DFT results

Within r2SCAN meta-GGA, a Pb dopant on an In site (Pb_{In}) in InGeI₃ (#63) (1/6 substitution) (remark: doubtful) is found to have a net spin moment of the cell of 0.250 μB and a largest spin moment on one atom of 0.035 μB.

Sn substituting for Nb in monoclinic AlNbO4 (C2/m) (25% Sn) was studied in mBJ, where its net spin moment of the cell equals 1 μB and its largest spin moment on one atom equals 0.777 μB.

Within r2SCAN meta-GGA, a Si dopant on a Sb site (Si_{Sb}) in Ca₃NSb (#194) (1/6 substitution) (remark: doubtful) is found to have a net spin moment of the cell of 0.111 μB and a largest spin moment on one atom of 0.015 μB.

A F dopant on an O site (F_{O}) in lithium lanthanum iron oxide (LiLa₂FeO₆) (#148) (1/24 substitution) was studied in GGA-PBEsol (remark: not the ground state), where its net spin moment of the cell equals 11 μB and its largest spin moment on one atom equals 2.097 μB.

A Bi dopant on a Ti site (Bi_{Ti}) (site 3 of 3) in Ti₃SiO₈ (#6) (1/6 substitution) was studied in r²SCAN+D3(BJ)-ATM (remark: doubtful: it relaxed to a cell whose proportions differ from the given one's by over 8%), where its net spin moment of the cell equals 1 μB and its largest spin moment on one atom equals 0.175 μB.

Within r2SCAN meta-GGA, a Cr dopant on a vanadium site (Cr_{V}) in VPt₉Pd₂ intermetallic (#123) (1/4 substitution) (remark: doubtful) is found to have a net spin moment of the cell of 4.533 μB.

Within GGA-PBEsol, a Sb dopant on a Se site (Sb_{Se}) in KBiSeTe (#160) (1/7 substitution) (remark: doubtful: the moment doesn't fit the electron count, so bands are partly filled on this k-mesh) is found to have a net spin moment of the cell of 0.533 μB and a largest spin moment on one atom of 0.138 μB.

Within GGA-PBEsol, a Zn dopant on an In site (Zn_{In}) in wolframite-type indium orthovanadate (#13) (1/4 substitution) is found to have a net spin moment of the cell of 0.968 μB and a largest spin moment on one atom of 0.132 μB.

Within r2SCAN meta-GGA, a Ta dopant on a Ti site (Ta_{Ti}) (site 2 of 2) in lanthanum titanium oxide (La₄Ti₃O₁₂) (#148) (1/6 substitution) is found to have a net spin moment of the cell of 1 μB and a largest spin moment on one atom of 0.335 μB.

Within GGA-PBEsol, an In dopant on an Al site (In_{Al}) (next to 9 Al and 3 Ni) in nickel monoaluminide (NiAl) (#164) (1/27 substitution) (remark: doubtful: the cells may be in different spin or electronic states, so their differences needn't come from the stated change) is found to have a net spin moment of the cell of 6.365 μB.

Cu substituting for Mg (site 2 of 2) in Mg3CdO4 (Pmn21) (1 in 12) was studied in r²SCAN+D3(BJ), where its net spin moment of the cell equals 1 μB and its largest spin moment on one atom equals 0.687 μB.

Within r2SCAN meta-GGA, a neutral Cd vacancy (V_{Cd}) (site 1 of 3) in magnesium cadmium zinc sulfide (Mg₂Cd₃Zn₃S₈) (#6) (32-atom host supercell) (remark: doubtful: the moment doesn't fit the electron count, so bands are partly filled on this k-mesh) is found to have a net spin moment of the cell of 1.799 μB and a largest spin moment on one atom of 0.307 μB.

Within r²SCAN+rVV10, a Mn dopant on an Y site in beta-Y₂Si₂O₇ (sublattice concentration 1/6) is found to have a net spin moment of the cell of 4 μB and a largest spin moment on one atom of 3.531 μB.

Within GGA-PBEsol, a C dopant on a P site (C_{P}) in potassium lead phosphide (KPbP) (#186) (C doping level: 12.5%) (remark: doubtful) is found to have a net spin moment of the cell of 0.333 μB and a largest spin moment on one atom of 0.182 μB.

A neutral As vacancy (V_{As}) (next to 4 Al) in GaAl₃PAs₃ (#25) (32-atom host supercell) was studied in GGA-PBEsol (remark: doubtful: the moment doesn't fit the electron count, so bands are partly filled on this k-mesh), where its net spin moment of the cell equals 0.704 μB and its largest spin moment on one atom equals 0.076 μB.

Within PBEsol+SOC, a neutral O vacancy (V_{O}) in H₄FeO₂Br₂ (#12) (36-atom host supercell) is found to have a net spin moment of the cell of 15.99 μB, a largest spin moment on one atom of 3.544 μB and a largest orbital moment on one atom, in size of 0.121 μB.

Within PBEsol+U+SOC, a Fe dopant on a Pb site (Fe_{Pb}) in beta-plumbic oxide (#136) (1/8 substitution) is found to have a net spin moment of the cell of 3.963 μB, a largest spin moment on one atom of 3.637 μB and a largest orbital moment on one atom, in size of 0.019 μB.

Within HSEsol, an As dopant on a Se site (As_{Se}) (next to 1 Cu, 2 Mn and 1 Rh) in copper manganese rhodium selenide (CuMnRhSe₄) (#74) (1/16 substitution) (remark: not the ground state) is found to have a net spin moment of the cell of 11.67 μB and a largest spin moment on one atom of 3.857 μB.

A neutral Fe-on-Bi antisite (site 2 of 3) in LaBi3Fe4O12 (Pm) (40-atom cell) was studied in r2SCAN meta-GGA, where its net spin moment of the cell equals 45 μB and its largest spin moment on one atom equals 4.057 μB.

A P dopant on a S site (P_{S}) (site 3 of 3) in barium platinum sulfide (Ba₆PtS₅) (#12) (1/15 substitution) was studied in r²SCAN+rVV10, where its net spin moment of the cell equals 1 μB and its largest spin moment on one atom equals 0.693 μB.

A Nb dopant on a Zn site (Nb_{Zn}) in zinc metasilicate (ZnSiO₃) (#72) (Nb doping level: 12.5%) was studied in r2SCAN meta-GGA (remark: doubtful), where its net spin moment of the cell equals 2.901 μB.

Within HLE16, an In dopant on a Ni site (In_{Ni}) in O1-nickel(IV) oxide (#164) (1/9 substitution) (remark: doubtful) is found to have a net spin moment of the cell of 0.002 μB and a largest spin moment on one atom of 0.002 μB.

Within r2SCAN meta-GGA, C substituting for O (site 1 of 4) in CaGa4O7 (C2/c) (1 in 14) is found to have a net spin moment of the cell of 2 μB and a largest spin moment on one atom of 1.088 μB.

A neutral Cl interstitial in Tl2MnGeCl6 (R-3) (30-atom cell) was studied in r2SCAN meta-GGA (remark: not the ground state), where its net spin moment of the cell equals 14 μB and its largest spin moment on one atom equals 4.431 μB.